DFT results

r2SCAN on r2SCAN+rVV10 geometries gives the reaction Zr-O + H2O → Zr-OH + H-O of one molecule with one Zr-O bond in glassy ZrSiO4 (at one 2.02 Å bond picked for a low product, with the attacked Zr bonded to 6 O, and the leaving O to 3 Zr at angles of 92° and 159° to the bond) (remark: not checked against measurements; a learned potential made the glass; other bonds change too; the search is unsure in glasses with a metal) an energy of the molecule beside the bond before it reacts (relative to the free gas and the empty glass) of -0.91 eV.
PBE0-D3(BJ) on r2SCAN+rVV10 geometries predicts that the reaction Si-O + H2O → Si-OH + H-O of one molecule with one Si-O bond in phosphosilicate glass with one P to eight Si (modelled as Si32P4O74) (at one 1.62 Å bond picked as typical, with the attacked Si bonded to 4 O, and the leaving O to 2 Si at an angle of 148° to the bond) (remark: not checked against measurements; the glass is a bond-switching model) has an energy of the molecule beside the bond before it reacts (relative to the free gas and the empty glass) of -0.12 eV.
rev-vdW-DF2 on r2SCAN+rVV10 geometries predicts that the reaction Al-O + NH3 → Al-NH2 + H-O of one molecule with one Al-O bond in glassy HfAl2O5 (at one 1.8 Å bond picked for a low transition state, with the attacked Al bonded to 4 O, and the leaving O to 3 Al at angles of 120° and 131° to the bond) (remark: not checked against measurements; a learned potential made the glass; other bonds change too; the search is unsure in glasses with a metal; includes a lasting rearrangement of the glass) has an energy of the molecule beside the bond before it reacts (relative to the free gas and the empty glass) of 0.57 eV.
r2SCAN+rVV10 gives the reaction Ga-O + H2 → Ga-H + H-O of one molecule with one Ga-O bond in amorphous InGaZnO4 (at one 1.89 Å bond picked for a low transition state, with the attacked Ga bonded to 5 O, and the leaving O to 2 Ga and 1 Zn at angles of 96° and 149° to the bond) (remark: not checked against measurements; a learned potential made the glass; other bonds change too; the search is unsure in glasses with a metal) an energy of the molecule beside the bond before it reacts (relative to the free gas and the empty glass) of 0.87 eV.
r2SCAN on r2SCAN+rVV10 geometries gives the reaction Si-O + H2 → Si-H + H-O of one molecule with one Si-O bond in a-SiOCN containing 11 at.% H (Si40O40N18C10H14 cell) (at one 1.62 Å bond picked as typical, with the attacked Si bonded to 3 O and 1 N, and the leaving O to 2 Si at an angle of 120° to the bond) (remark: not checked against measurements; the glass is a bond-switching model) an energy of the molecule beside the bond before it reacts (relative to the free gas and the empty glass) of -0.01 eV.
r2SCAN on r2SCAN+rVV10 geometries predicts that the reaction Si-CH3 + NH3 → Si-NH2 + CH4 of one molecule with one Si-CH3 bond in organosilica glass (SiCOH) with Si:CH3 = 3:1 (model composition Si30C10O55H30) (at one 1.83 Å bond picked for a low transition state, with the attacked Si bonded to 3 O and 1 C, and the leaving C to 3 H and 1 Si at angles of 110°, 111° and 112° to the bond) (remark: not checked against measurements; the glass is a bond-switching model) has an energy of the molecule beside the bond before it reacts (relative to the free gas and the empty glass) of 0.29 eV.
rev-vdW-DF2 on r2SCAN+rVV10 geometries predicts that the reaction Si-Si + HF → Si-F + H-Si of one molecule with one Si-Si bond in Si52N56H16 model of Si-rich a-SiN:H with 13% hydrogen content (at one 2.56 Å bond picked for a low transition state, with the attacked Si bonded to 1 H, 2 N and 1 Si, and the leaving Si to 1 N and 3 Si at angles of 89°, 118° and 126° to the bond) (remark: not checked against measurements; the glass is a bond-switching model) has an energy of the molecule beside the bond before it reacts (relative to the free gas and the empty glass) of -0.68 eV.
r2SCAN on r2SCAN+rVV10 geometries gives the reaction P-O + NH3 → P-NH2 + H-O of one molecule with one P-O bond in amorphous Si28B6P4O75 (BPSG, 3 B : 2 P : 14 Si) (at one 1.56 Å bond picked as typical, with the attacked P bonded to 4 O, and the leaving O to 1 P and 1 Si at an angle of 151° to the bond) (remark: not checked against measurements; the glass is a bond-switching model) an energy of the molecule beside the bond before it reacts (relative to the free gas and the empty glass) of -0.13 eV.
rev-vdW-DF2 on r2SCAN+rVV10 geometries predicts that the reaction Si-CH3 + H2O → Si-OH + CH4 of one molecule with one Si-CH3 bond in Si27C18O45H54 model of porous organosilicate glass (SiCOH) with two methyls for every three silicon atoms (at one 1.83 Å bond picked for a low transition state, with the attacked Si bonded to 3 O and 1 C, and the leaving C to 3 H and 1 Si at angles of 110°, 110° and 112° to the bond) (remark: not checked against measurements; the glass is a bond-switching model) has an energy of the molecule beside the bond before it reacts (relative to the free gas and the empty glass) of -0.34 eV.
PBE0-D3(BJ) on r2SCAN+rVV10 geometries gives the reaction Hf-O + HCl → Hf-Cl + H-O of one molecule with one Hf-O bond in glassy HfSiO4 (at one 2.16 Å bond picked as typical, with the attacked Hf bonded to 7 O, and the leaving O to 1 Si and 2 Hf at angles of 91° and 137° to the bond) (remark: not checked against measurements; a learned potential made the glass; the search is unsure in glasses with a metal) an energy of the molecule beside the bond before it reacts (relative to the free gas and the empty glass) of 0.00 eV.
r2SCAN+rVV10 predicts that the reaction Si-N + H2 → Si-H + H-N of one molecule with one Si-N bond in hydrogenated amorphous silicon carbon nitride (SiCN:H) with 39 at.% H (model composition Si36N22C28H54) (at one 1.78 Å bond picked as typical, with the attacked Si bonded to 3 N and 1 C, and the leaving N to 3 Si at angles of 120° and 125° to the bond) (remark: not checked against measurements; the glass is a bond-switching model) has an energy of the molecule beside the bond before it reacts (relative to the free gas and the empty glass) of -0.08 eV.
r2SCAN on r2SCAN+rVV10 geometries predicts that the reaction Al-O + H2O → Al-OH + H-O of one molecule with one Al-O bond in glassy Al3O3N (at one 1.72 Å bond picked as typical, with the attacked Al bonded to 3 O and 1 N, and the leaving O to 3 Al at angles of 109° and 144° to the bond) (remark: not checked against measurements; a learned potential made the glass; other bonds change too; the search is unsure in glasses with a metal; includes a lasting rearrangement of the glass) has an energy of the molecule beside the bond before it reacts (relative to the free gas and the empty glass) of 1.38 eV.
r2SCAN+rVV10 gives the reaction Al-O + H2O → Al-OH + H-O of one molecule with one Al-O bond in amorphous Al2SiO5 (at one 1.92 Å bond picked for a low transition state, with the attacked Al bonded to 5 O, and the leaving O to 3 Al at angles of 124° and 127° to the bond) (remark: not checked against measurements; a learned potential made the glass; the search is unsure in glasses with a metal) an energy of the molecule beside the bond before it reacts (relative to the free gas and the empty glass) of -1.74 eV.
rev-vdW-DF2 on r2SCAN+rVV10 geometries gives the reaction Si-O + HF → Si-F + H-O of one molecule with one Si-O bond in Si36O75H6 model of amorphous SiO2 with a 1:6 OH-to-Si ratio (at one 1.61 Å bond picked for a low transition state, with the attacked Si bonded to 4 O, and the leaving O to 2 Si at an angle of 130° to the bond) (remark: not checked against measurements; the glass is a bond-switching model) an energy of the molecule beside the bond before it reacts (relative to the free gas and the empty glass) of -0.42 eV.
r2SCAN on r2SCAN+rVV10 geometries gives the reaction Si-CH3 + HCl → Si-Cl + CH4 of one molecule with one Si-CH3 bond in organosilicate glass (SiCOH) with one methyl group to each Si (modelled as Si22C22O33H66) (at one 1.85 Å bond picked for a low product, with the attacked Si bonded to 2 O and 2 C, and the leaving C to 3 H and 1 Si at angles of 110°, 111° and 112° to the bond) (remark: not checked against measurements; the glass is a bond-switching model) an energy of the molecule beside the bond before it reacts (relative to the free gas and the empty glass) of 0.27 eV.
rev-vdW-DF2 on r2SCAN+rVV10 geometries predicts that the reaction Si-H + HF → Si-F + H2 of one molecule with one Si-H bond in hydrogenated amorphous silicon carbon nitride (SiCN:H) with 21 at.% H (model composition Si46N32C26H28) (at one 1.49 Å bond picked as typical, with the attacked Si bonded to H at 1.49, N at 1.87, C at 1.88 and C at 1.98 Å, and the leaving H to 1 Si) (remark: not checked against measurements; the glass is a bond-switching model; this glass's gap and easiest reactions may be those of defects) has an energy of the molecule beside the bond before it reacts (relative to the free gas and the empty glass) of -0.43 eV.
r2SCAN+rVV10 gives the reaction Si-C + H2 → Si-H + H-C of one molecule with one Si-C bond in OSG (SiCOH) with a Si-CH2-Si to Si-O-Si ratio of 1:3 (Si32C16O48H32 cell) (at one 1.86 Å bond picked for a low transition state, with the attacked Si bonded to 1 O and 3 C, and the leaving C to 2 H and 2 Si at angles of 99°, 107° and 132° to the bond) (remark: not checked against measurements; the glass is a bond-switching model) an energy of the molecule beside the bond before it reacts (relative to the free gas and the empty glass) of -0.01 eV.
PBE0-D3(BJ) on r2SCAN+rVV10 geometries gives the reaction Si-O + HF → Si-F + H-O of one molecule with one Si-O bond in glassy MgSiO3 (at one 1.59 Å bond picked for a low transition state, with the attacked Si bonded to 4 O, and the leaving O to 1 Si and 2 Mg at angles of 90° and 135° to the bond) (remark: not checked against measurements; a learned potential made the glass; other bonds change too; the search is unsure in glasses with a metal; counted from a lower form of the glass) an energy of the molecule beside the bond before it reacts (relative to the free gas and the empty glass) of -0.95 eV.
r2SCAN on r2SCAN+rVV10 geometries predicts that the reaction Si-O + H2O → Si-OH + H-O of one molecule with one Si-O bond in glassy SiO_x at x = 1.75 (Si40O70 structural model) (at one 1.63 Å bond picked for a low transition state, with the attacked Si bonded to 4 O, and the leaving O to 2 Si at an angle of 137° to the bond) (remark: not checked against measurements; the glass is a bond-switching model) has an energy of the molecule beside the bond before it reacts (relative to the free gas and the empty glass) of -0.34 eV.
r2SCAN+rVV10 gives the reaction Si-N + NH3 → Si-NH2 + H-N of one molecule with one Si-N bond in glassy Hf2Si2O5N2 (at one 1.7 Å bond picked as typical, with the attacked Si bonded to 2 O and 2 N, and the leaving N to 3 Si at angles of 122° and 123° to the bond) (remark: not checked against measurements; a learned potential made the glass; other bonds change too; the search is unsure in glasses with a metal) an energy of the molecule beside the bond before it reacts (relative to the free gas and the empty glass) of -1.62 eV.
PBE0-D3(BJ) on r2SCAN+rVV10 geometries predicts that the reaction Si-O + HBr → Si-Br + H-O of one molecule with one Si-O bond in glassy SiO2 (at one 1.63 Å bond picked for a low transition state, with the attacked Si bonded to 4 O, and the leaving O to 2 Si at an angle of 122° to the bond) (remark: not checked against measurements; a learned potential made the glass) has an energy of the molecule beside the bond before it reacts (relative to the free gas and the empty glass) of -0.53 eV.
r2SCAN+rVV10 predicts that the reaction Si-N + NH3 → Si-NH2 + H-N of one molecule with one Si-N bond in amorphous SiBCN with 8% H (modelled as Si28B24N54C8H10) (at one 1.74 Å bond picked as typical, with the attacked Si bonded to 4 N, and the leaving N to 1 B and 2 Si at angles of 116° and 121° to the bond) (remark: not checked against measurements; the glass is a bond-switching model; other bonds change too; this glass's gap and easiest reactions may be those of defects) has an energy of the molecule beside the bond before it reacts (relative to the free gas and the empty glass) of 0.37 eV.
rev-vdW-DF2 on r2SCAN+rVV10 geometries predicts that the reaction Si-O + H2O → Si-OH + H-O of one molecule with one Si-O bond in glassy Si4O5N2 (at one 1.62 Å bond picked as typical, with the attacked Si bonded to 3 O and 1 N, and the leaving O to 2 Si at an angle of 124° to the bond) (remark: not checked against measurements; a learned potential made the glass) has an energy of the molecule beside the bond before it reacts (relative to the free gas and the empty glass) of -0.46 eV.
r2SCAN+rVV10 gives the reaction Si-CH3 + H2O → Si-OH + CH4 of one molecule with one Si-CH3 bond in a-SiC:H with 42 at.% H (modeled as Si40C44H60) (at one 1.89 Å bond picked for a low product, with the attacked Si bonded to 3 C and 1 Si, and the leaving C to 3 H and 1 Si at angles of 107°, 107° and 119° to the bond) (remark: not checked against measurements; the glass is a bond-switching model) an energy of the molecule beside the bond before it reacts (relative to the free gas and the empty glass) of 0.44 eV.
r2SCAN on r2SCAN+rVV10 geometries gives the reaction Hf-O + CH3OH → Hf-OCH3 + H-O of one molecule with one Hf-O bond in glassy HfO2 (at one 2.17 Å bond picked as typical, with the attacked Hf bonded to 7 O, and the leaving O to 4 Hf at angles of 101°, 106° and 130° to the bond) (remark: not checked against measurements; a learned potential made the glass; other bonds change too; the search is unsure in glasses with a metal) an energy of the molecule beside the bond before it reacts (relative to the free gas and the empty glass) of 2.82 eV.
r2SCAN+rVV10 predicts that the reaction Si-N + NH3 → Si-NH2 + H-N of one molecule with one Si-N bond in glassy Si2N2O (at one 1.87 Å bond picked for a low product, with the attacked Si bonded to 1 O and 3 N, and the leaving N to 3 Si at angles of 89° and 153° to the bond) (remark: not checked against measurements; a learned potential made the glass) has an energy of the molecule beside the bond before it reacts (relative to the free gas and the empty glass) of -0.50 eV.
rev-vdW-DF2 on r2SCAN+rVV10 geometries predicts that the reaction La-O + H2O → La-OH + H-O of one molecule with one La-O bond in glassy LaAlO3 (at one 2.48 Å bond picked as typical, with the attacked La bonded to 8 O, and the leaving O to 4 La at angles of 94°, 98° and 147° to the bond) (remark: not checked against measurements; a learned potential made the glass; other bonds change too; the search is unsure in glasses with a metal) has an energy of the molecule beside the bond before it reacts (relative to the free gas and the empty glass) of -0.08 eV.
r2SCAN on r2SCAN+rVV10 geometries gives the reaction Si-Si + NH3 → Si-NH2 + H-Si of one molecule with one Si-Si bond in amorphous SiOₓ with x = 1.5 (modelled as Si44O66) (at one 2.29 Å bond picked as typical, with the attacked Si bonded to 2 O and 2 Si, and the leaving Si to 1 O and 3 Si at angles of 101°, 104° and 110° to the bond) (remark: not checked against measurements; the glass is a bond-switching model) an energy of the molecule beside the bond before it reacts (relative to the free gas and the empty glass) of -0.41 eV.
r2SCAN on r2SCAN+rVV10 geometries predicts that the reaction Si-O + NH3 → Si-NH2 + H-O of one molecule with one Si-O bond in fluorosilicate glass (SiOF) with 7% F (modelled as Si36F8O68) (at one 1.62 Å bond picked as typical, with the attacked Si bonded to 4 O, and the leaving O to 2 Si at an angle of 142° to the bond) (remark: not checked against measurements; the glass is a bond-switching model; other bonds change too) has an energy of the molecule beside the bond before it reacts (relative to the free gas and the empty glass) of -0.08 eV.
rev-vdW-DF2 on r2SCAN+rVV10 geometries gives the reaction Si-O + HCl → Si-Cl + H-O of one molecule with one Si-O bond in a-SiOC (9 at.% C, H-free, Si42C10O64 supercell) (at one 1.65 Å bond picked for a low transition state, with the attacked Si bonded to 3 O and 1 C, and the leaving O to 2 Si at an angle of 92° to the bond) (remark: not checked against measurements; the glass is a bond-switching model) an energy of the molecule beside the bond before it reacts (relative to the free gas and the empty glass) of -0.51 eV.
PBE0-D3(BJ) on r2SCAN+rVV10 geometries gives the reaction Na-O + H2O → Na-OH + H-O of one molecule with one Na-O bond in glassy Na2Si2O5 (at one 2.33 Å bond picked as typical, with the attacked Na bonded to 5 O, and the leaving O to 1 Si and 3 Na at angles of 94°, 101° and 113° to the bond) (remark: not checked against measurements; a learned potential made the glass; other bonds change too; the search is unsure in glasses with a metal) an energy of the molecule beside the bond before it reacts (relative to the free gas and the empty glass) of -0.81 eV.
rev-vdW-DF2 on r2SCAN+rVV10 geometries predicts that the reaction Si-H + H2 → Si-H + H2 of one molecule with one Si-H bond in hydrogenated amorphous silicon nitride (a-SiN:H, 20 at.% H, Si44N62H26 supercell) (at one 1.48 Å bond picked for a low transition state, with the attacked Si bonded to 1 H and 3 N, and the leaving H to 1 Si) (remark: not checked against measurements; the glass is a bond-switching model) has an energy of the molecule beside the bond before it reacts (relative to the free gas and the empty glass) of -0.19 eV.